Calculated properties

[r²SCAN molecular dynamics] unterminated amorphous Al2O3, one impact of a neutral 15 eV Ar atom, incident along the normal, aimed at a point 0.1 Å from the highest atom, which is O, on a line that passes 0.10 Å from O at the top and 1.49 Å from Al 0.5 Å below the top, slab at 0 K (remark: not checked against measurements; one trajectory, not a mean; a learned potential made the glass): Ar reflection angle (from the surface normal) = 41 degrees, lab-frame scattering angle of reflected Ar w.r.t. its incident direction = 139 degrees
[PBEsol on HSE06 geometries] low quartz (silicon(IV) oxide), complex formed by Al replacing Si and a K interstitial defect, charge +1, spin 1/2, about C1 symmetry, nucleus: Si with 4 O at 1.60 to 1.63 Å, 3.47 Å from the atom with the most spin (remark: HSE06, which gave the structure, may spread the hole too far; the isotropic part lacks core polarization): ²⁹Si isotropic hf coupling (A_xx + A_yy + A_zz)/3 = 12.0 MHz, silicon-29 dipolar hyperfine coupling constant (A∥ − A_iso)/2 = 0.54 MHz
[r²SCAN] interstitial oxygen near the 4H-SiC(11-20)/SiO2 interface, 0.8 Å into the amorphous SiO2 from interface 1, bonded to 2 Si at charge +1, bonded to 2 Si at charge -2, Fermi level at the VBM of 4H-SiC, against O2 molecules (remark: one site in one model; its rebonding leaves an atom further out short of a bond; the defect moves or rebonds away from this site; its depth differs with its charge; not checked against measurements): formation energy for a defect charge of -1 = 0.52 eV
[ωB97X-D3(BJ)] product complex of the gas-phase oxygen transfer WCp2 + N2O → WOCp2 + N2, triplet: r(N–O) of the scissile bond = 3.48 Å, N-O Mayer bond order (bond broken by the reaction) = 0.00, W-O internuclear distance for the bond formed in going from reactants to products = 1.71 Å, Mayer bond order of the W–O bond formed in the reaction = 2.13
[PBE0-D3(BJ)//ωB97X-D3(BJ)] gaseous GaCp3, name: tris(cyclopentadienyl)gallium (remark: not checked against measurements): IP_vert = 7.74 eV, IP_ad (cation rearranges during geometry optimization) = 7.41 eV, adiabatic EA = 0.85 eV, negative-ion vertical detachment energy = 1.79 eV
[DD-RSH-CAM] rhombohedral dibismuth triselenide in R-3m, rhombohedral, Ta interstitial defect (remark: a lower state may be missing; spin-orbit coupling matters here, and is left out; less sure for a partly filled d or f shell; an unsure finite-size correction; a charge may not be stable; this method missed its lab check): E(5+/4+) - E_VBM = 0.38 eV, E_CBM - E(5+/4+) = 0.36 eV
[rev-vdW-DF2] the reaction SiH3Cl* → SiH3* + Cl* on Si-terminated MnP-type RhSi(011) (axes b < a < c) precovered with 4.4 CH2CHCH2 per nm², 1.58 nm² cell (remark: not checked against measurements; an adsorbed state may be short-lived; the layer rearranges into a higher form than its reference, and a lower one may exist): ΔE_rxn (species adsorbed separately) = -0.31 eV
[r²SCAN] F interstitial in low-density amorphous InGaZnO4 (4.75 g/cm³), charge -1, as a fluoride ion, with F bonded to In at 2.10 Å, In at 2.23 Å (remark: a learned potential made the glass): harmonic wavenumber of the highest localised defect vibration (host immobilised) = 390 cm^-1, net Bader charge of that fluorine atom = -0.78 e
[r²SCAN] C diffusion along the coincidence interface of Ru(0001) with Ti-terminated TiN(111), matched at 16:13 surface cells, rotated by 13.9°, TiN strained by 0.3% and 0.3% (remark: this method missed its lab check; an idealized interface): total activation energy for diffusion along [2-1-10] = 2.56 eV, total activation energy for diffusion along [01-10] = 2.56 eV, change in diffusion activation energy from bulk to boundary (direction of lowest activation energy) = 1.10 eV, minimum Q_gb plus segregation energy, relative to lattice diffusion = -0.92 eV
[RPBE on r²SCAN geometries] titanium (Ti) in P63/mmc, hexagonal, migration of the Fe interstitial (remark: not checked against measurements; activation energies built on it missed their lab check): migration barrier E_m (∥ [001]) = 0.12 eV, upper bound on the migration barrier for three-dimensional diffusion = 0.34 eV
[r²SCAN-D4//ωB97X-D3(BJ)] pre-reaction complex of the gas-phase protolysis Ta(CH3O)3F2 + CH3OH → Ta(CH3O)4F + HF, singlet (remark: not checked against measurements): relative enthalpy ΔH at 298 K (isolated reactants taken as zero) = -74.6 kJ/mol
[ωB97M-V//ωB97X-D3(BJ)] gas-phase dissociative electron attachment e⁻ + Cu(nacnac)(NCMe) → Cu(NCMe)⁻ (as loosely held pieces) + nacnac, NCMe: acetonitrile, nacnac: N,N'-dimethyl-2,4-pentanediiminato (remark: not checked against measurements): thermodynamic threshold (T = 0 K) = 2.79 eV